Q: What does r2SCAN meta-GGA give for a (1 1 0)-oriented surface of vaterite CaCO₃ (Cc model)?
A: The E_surf is 0.75 J/m2.
In the lab, CaCO3 (R-3c) shows a surface energy of 0.23 J/m² (experimental).

Q: What does r2SCAN+rVV10 give for Cs₂ZnTe₂ (Ibam, No. 72)?
A: The D_calc is 4.65 g/cc, the decomposition energy (negative if stable) is -49 meV atom⁻¹ and the cohesion energy is 2.73 eV/atom.

Task: estimate the r2SCAN meta-GGA result for a (0 0 1)-oriented surface of Cs₄KSiBiAs₂ (P2₁/m, No. 11).
Answer: ionization energy 1.95 eV

Task: estimate the Boltzmann equation in r2SCAN, with Al's mass set to 102.9 result for Al2Rh4O9 (P321) (temperature: 300, mass of: Al, mass: 102.9).
Answer: share of κ_lat due to interband phonon tunnelling at room temperature (r2SCAN, Boltzmann equation, mass substitution on one element) 2.82 %, four-phonon scattering fraction for heat-carrying modes at room temperature from the Boltzmann transport equation with r2SCAN and an altered atomic mass for one element 3.1 %, κ-weighted median phonon MFP at room temperature with mass substitution on one element (Boltzmann transport, r2SCAN meta-GGA) 121.6 nm, lattice thermal conductivity along the a axis at room temperature from the Boltzmann transport equation in r2SCAN with the atomic mass of one element changed 16.39 W/m·K, κl,b (300 K, BTE, r2SCAN, mass substitution on one element) 16.39 W/m·K and r²SCAN Boltzmann transport lattice thermal conductivity κ_lat along c at room temperature with an artificial mass for one element 18.36 W/m·K

Task: estimate the r2SCAN's bands fitted to HSE06's (with spin-orbit coupling) result for GeSiBr (P6₃/mmc, No. 194) (temperature: 300, bands: hse06, carriers: electrons, doping: 19).
Answer: HSE06+SOC band gap of the bands used 1.31 eV

Q: What does r2SCAN+rVV10 give for KIrTe₂ (R3̄m, No. 166)?
A: The volume is 27.7 Å³/atom.

Q: What does r2SCAN+U give for Cu8ZnCoTa6O24 (P1)?
A: The volume is 10.9 Å³/atom.

Q: What does r2SCAN+rVV10 give for CsCu₃Se₂ (C2/m, No. 12)?
A: The E_form is -0.53 eV/atom.

Task: estimate the r2SCAN+rVV10 result for K₂AuGa (R3m, No. 160).
Answer: D_calc 3.72 g/cc, decomposition energy (negative if stable) 48 meV atom⁻¹, cohesion energy 2.37 eV/atom and total DOS at the Fermi energy 0.60 per eV per atom

Task: estimate the r2SCAN meta-GGA result for V₃S (I4̄2m, No. 121).
Answer: calculated electronic band gap 0.00 eV

Q: What does r2SCAN meta-GGA give for ZnAlON (Pca2₁, No. 29)?
A: The calculated minimum direct energy gap is 2.74 eV.

Task: estimate the r2SCAN meta-GGA result for Al₇O₃(PO₄)₅ (C2, No. 5).
Answer: magnetization M 0.00 μ_B/atom